Calculated properties

[DFT (r2SCAN)] Sr₂MnPt₄Ga₃ in No. 115: volume = 20 Å³ per atom
[DFT (r2SCAN)] Eu2Sc2Sn2O in I4/mmm: volume = 24 Å³ per atom
[DFT (r2SCAN)] La₁₂ScMg₃ in No. 123: volume = 34 Å³ per atom
[DFT (r2SCAN)] ordered Sr₀.₅Ca₀.₅Al₂ in No. 216: volume = 22 Å³ per atom
[r2SCAN+U+rVV10] CsCrSn2Br8 in P-1: volume = 33 Å³ per atom
[DFT (r2SCAN)] SrFe₂Rh₃ in No. 191: volume = 17 Å³ per atom
[DFT (r2SCAN)] Y₆AsO₁₂ in No. 148: volume = 13 Å³ per atom
[DFT (r2SCAN)] Ti2Nb3Al4 in C2/m: volume = 17 Å³ per atom
[r2SCAN+rVV10] C₂₁H₁₅BrN₂S in No. 2: volume = 10 Å³ per atom
[r2SCAN+rVV10] YbYCl₆ in No. 5: volume = 29 Å³ per atom
[DFT (r2SCAN)] Mg₂Ni₃In₂ in No. 160: volume = 16 Å³ per atom
[DFT (r2SCAN)] AgIn₃ in No. 123: volume = 23 Å³ per atom